DFT results

Task: estimate the r2SCAN+rVV10//rev-vdW-DF2 result for W((CH3)3CN)2 adsorbed on W(110) (remark: the same calculation in rev-vdW-DF2 missed its lab check).
Answer: formation energy w.r.t. W(s) + CH$_{4}$(g) + NH$_{3}$(g) + H$_{2}$(g) 3.75 eV